Relaxed structures from a DFT study of an N dangling bond (backed by two Ga and one Al) near the interface of Al2O3 on Al0.25Ga0.75N(0001)

They can include metastable forms and reference structures, such as a clean host or a free molecule. Learned potentials proposed many of the starting structures, and made any amorphous part.

A reaction's end (Al71Ga56H4N75O79), relaxed in HSE06:
285
Lattice="11.4785 0 0 -0.4415 11.47 0 -0.3357 -0.4538 23.5157" pbc="T T T"
N 3.489 0.879 0.017
N 5.571 3.17 0.044
N 10.957 4.776 0.132
N 7.837 5.483 0.068
N 0.805 10.076 0.065
N 0.355 1.658 0.221
N 8.729 2.391 0.167
N 2.518 3.957 0.187
N 1.79 7.02 0.237
N 6.925 8.589 0.197
N 6.535 0.155 0.329
N 4.742 6.288 0.272
N 10.051 7.828 0.329
N 3.948 9.322 0.269
N 9.111 10.911 0.327
Al 5.171 1.446 0.737
Ga 7.35 3.708 0.697
Ga 2.174 2.148 0.766
Ga 10.487 2.994 0.769
Ga 4.317 4.455 0.799
Ga 1.237 5.302 0.819
Ga 9.579 5.988 0.809
Ga 6.555 6.763 0.813
Ga 0.44 8.257 0.782
Ga 2.563 10.608 0.766
Ga 10.957 11.306 0.815
Al 8.285 0.708 0.889
Al 3.437 7.549 0.86
Ga 8.684 9.08 0.904
Al 5.663 9.824 0.876
N 5.169 1.384 2.679
N 2.151 2.147 2.729
N 10.514 2.954 2.719
N 7.395 3.716 2.694
N 4.316 4.477 2.75
N 2.553 10.658 2.727
N 8.241 0.672 2.766
N 1.234 5.277 2.79
N 9.612 5.998 2.766
N 6.535 6.79 2.76
N 3.416 7.557 2.765
N 0.396 8.292 2.774
N 8.727 9.079 2.819
N 5.664 9.883 2.76
N 10.946 11.355 2.757
Al 6.503 0.173 3.342
Al 3.443 0.914 3.349
Ga 5.638 3.182 3.33
Ga 0.361 1.678 3.364
Ga 8.734 2.464 3.356
Ga 2.543 3.962 3.355
Ga 10.951 4.733 3.386
Ga 7.838 5.491 3.366
Ga 4.757 6.279 3.359
Al 1.684 7.033 3.352
Ga 10.084 7.796 3.366
Ga 6.959 8.572 3.413
Ga 3.871 9.355 3.353
Ga 0.807 10.088 3.384
Ga 9.164 10.876 3.394
N 6.523 0.171 5.244
N 3.408 0.886 5.264
N 0.312 1.71 5.322
N 8.783 2.467 5.316
N 5.648 3.203 5.288
N 2.547 3.964 5.31
N 7.813 5.533 5.319
N 4.799 6.304 5.322
N 1.667 7.026 5.271
N 10.038 7.828 5.328
N 3.843 9.381 5.307
N 0.827 10.116 5.339
N 9.173 10.829 5.348
N 10.925 4.695 5.35
N 6.991 8.554 5.364
Ga 8.288 0.671 5.921
Ga 5.179 1.419 5.901
Ga 2.098 2.182 5.944
Al 10.504 2.948 5.946
Ga 7.418 3.724 5.919
Ga 4.322 4.497 5.891
Ga 1.224 5.247 5.94
Ga 9.607 6.02 5.917
Al 6.533 6.797 5.91
Ga 3.428 7.572 5.907
Ga 0.351 8.315 5.926
Al 8.739 9.075 5.926
Ga 5.634 9.86 5.912
Al 2.551 10.62 5.92
Ga -0.086 -0.095 5.956
N 4.274 4.489 7.835
N 6.537 6.801 7.8
N 8.755 9.094 7.826
N 2.568 10.601 7.822
N -0.054 -0.058 7.918
N 8.288 0.7 7.882
N 5.165 1.439 7.854
N 2.061 2.22 7.925
N 10.499 2.897 7.859
N 7.441 3.695 7.874
N 1.252 5.219 7.926
N 9.618 6.008 7.861
N 3.434 7.617 7.869
N 0.351 8.309 7.884
N 5.589 9.871 7.861
Ga 5.631 3.23 8.432
Ga 4.761 6.294 8.405
Ga 6.964 8.613 8.433
Ga 6.507 0.185 8.494
Ga 3.4 0.913 8.498
Al 0.332 1.683 8.533
Al 8.75 2.442 8.456
Al 2.574 3.965 8.469
Ga 10.905 4.713 8.491
Ga 7.844 5.519 8.465
Ga 1.68 7.045 8.498
Ga 10.059 7.789 8.495
Al 3.859 9.375 8.459
Ga 0.812 10.089 8.527
Ga 9.198 10.881 8.491
N 8.776 2.465 10.342
N 4.771 6.276 10.328
N 5.608 3.267 10.371
N 2.653 3.976 10.387
N 7.81 5.535 10.418
N 10.058 7.759 10.445
N 6.939 8.697 10.371
N 3.856 9.417 10.359
N 9.218 10.883 10.44
N 6.469 0.202 10.457
N 3.375 0.885 10.47
N 0.306 1.682 10.488
N 10.866 4.696 10.463
N 1.692 7.02 10.484
N 0.854 10.045 10.497
Ga 7.408 3.713 10.911
Ga 1.225 5.187 10.871
Ga 3.498 7.6 10.947
Ga 5.133 1.506 11.008
Ga 2.093 2.22 11.038
Al 10.456 2.931 11.029
Al 4.387 4.558 10.968
Ga 6.505 6.867 10.956
Ga 8.748 9.108 10.989
Al 5.596 9.908 10.981
Ga 8.286 0.683 11.055
Ga 0.336 8.259 11.124
Al 2.557 10.6 11.105
Ga -0.057 -0.181 11.169
Ga 9.536 6.012 11.166
H 8.322 0.709 12.596
O 4.739 4.759 12.738
O 1.086 4.945 12.703
O 6.61 7.353 12.724
O 3.908 7.51 12.745
O 5.339 9.924 12.726
O 4.762 2.007 12.828
O 7.344 3.371 12.751
O 9.067 8.979 12.815
O 10.409 2.96 12.863
O 2.597 10.801 12.907
O 1.898 2.388 12.975
O 9.015 6.128 13.011
O 0.218 7.891 13.024
O -0.241 10.75 12.983
Al 5.699 3.378 13.612
Al 0.538 3.481 13.631
Al 8.165 7.664 13.553
Al 4.013 6.064 13.745
Al 0.797 6.365 13.716
Al 5.336 8.313 13.685
Al 8.768 2.869 13.751
Al 4.172 10.742 13.834
Al 10.571 9.222 13.929
Al 3.354 2.124 13.959
Al 1.137 11.166 14.181
O 2.396 6.201 14.535
O 8.693 1.305 14.632
O -0.366 5.465 14.654
O 5.543 0.419 14.82
O 4.164 3.491 14.817
Al 9.333 5.739 14.808
O 6.955 8.572 14.752
O 5.093 6.782 14.903
O 4.257 9.317 14.872
O 3.103 0.682 15.002
O 9.033 3.984 15.048
O 9.544 7.638 14.997
O 0.446 0.814 15.072
O 6.689 2.934 15.097
O 0.727 9.665 15.113
O 9.475 10.216 15.107
Al 10.168 0.465 15.264
Al 7.047 1.099 15.44
O 0.81 3.362 15.372
O 7.517 5.867 15.566
Al 8.005 9.554 15.825
Al 6.491 7.251 16.009
Al 7.511 4.154 16.193
Al -0.115 4.753 16.323
Al 2.363 6.392 16.274
Al 4.515 0.761 16.364
O 7.273 11.024 16.398
Al 4.405 3.836 16.538
Al 0.547 1.951 16.563
Al 4.02 9.04 16.562
O 2.486 8.121 16.681
O 10.315 1.292 16.788
O 9.769 5.723 16.832
Al 0.971 9.145 16.766
Al 9.6 7.494 16.924
O 6.152 1.339 17.041
O 0.859 6.028 16.952
O 7.953 8.206 16.991
O 3.818 2.285 17.149
O 3.328 5.164 17.114
O 5.273 7.921 17.229
O 5.933 4.41 17.259
O 10.802 8.765 17.304
O 3.947 10.671 17.303
O -0.197 3.415 17.544
O 8.504 3.724 17.669
Al 7.168 0.285 17.931
O 1.504 1.393 18.049
Al 9.614 2.398 17.957
O 1.549 9.837 18.348
O 8.486 1.117 18.645
Al 9.071 5.258 18.572
Al 3.286 2.269 18.845
Al 2.813 5.324 18.864
O 9.69 7.131 18.872
Al 5.018 7.564 18.959
Al 10.271 9.227 18.98
Al 1.51 -0.056 19.117
Al 5.85 4.533 19.083
O 5.902 10.697 19.082
O 2.146 3.705 19.204
O 3.718 8.745 19.237
O 8.672 10.023 19.212
Al 4.083 10.58 19.225
O -0.645 10.943 19.169
Al 0.281 3.384 19.327
O 4.515 5.889 19.3
O 1.669 6.605 19.36
O 3.397 0.543 19.483
O 10.549 2.083 19.485
O 10.651 4.859 19.463
Al 1.922 8.408 19.528
Al 9.836 0.408 19.57
O 4.806 3.153 19.567
O 7.492 5.112 19.592
Al -0.215 6.59 19.701
Al 7.099 9.576 19.711
O 6.454 7.993 19.805
O 0.102 8.44 19.952
O 1.563 -0.326 21.02
O 6.724 2.025 21.244
O 0.54 3.531 21.209
O 3.977 10.538 21.191
O 9.281 0.526 21.293
O 2.046 8.639 21.322
O 3.366 2.241 21.426
O 5.72 4.696 21.42
O 10.76 6.272 21.436
Al 5.226 2.842 21.457
O 8.93 3.772 21.479
Al 7.568 5.041 21.53
O 7.224 9.663 21.482
Al 3.165 0.378 21.557
O 2.816 5.232 21.55
O 7.99 6.839 21.61
O 4.801 7.565 21.604
O 10.007 9.191 21.622
Al 0.466 9.519 21.649
Al 10.583 4.467 21.748
Al 8.34 2.043 21.793
Al 6.611 7.993 21.774
Al 2.179 3.515 21.853
Al 4.473 5.85 21.948
Al 3.65 8.935 21.93
Al 9.607 7.452 22.026
Al 8.733 10.388 22.024
H 2.209 5.81 22.124
H 0.021 1.181 22.718
H 6.227 -0.323 22.821
